Simulation summary

| formula | space group | system | theory | remark | result |
|---|---|---|---|---|---|
| Ga4Al4P3As5 | Pm, #6 | neutral aluminum vacancy (site 4 of 4), supercell size: 32 atoms | r2SCAN | doubtful | total spin moment per cell 1.065 Bohr magnetons |
| TiSnO4 | I-4m2 | In substituting for Sn, 1 in 5 | PBE | - | highest spin magnetic moment among all atomic sites 0.116 Bohr magnetons |
| Fe2CoPd | P4/mmm, #123 | - | SevenNet-l3i5 (machine-learned potential) | doubtful: it relaxed to a cell whose proportions differ from the given one's by over 8%; without LO-TO splitting | highest phonon wavenumber at q = 0 (without LO–TO splitting) 217 cm⁻¹ |
| Zr2Ta5C7 | C2/m, #12 | substitutional boron impurity at the carbon site (site 3 of 4), 1 out of 21 | SevenNet-0 (machine-learned potential) | - | substitution energy -0.2 eV |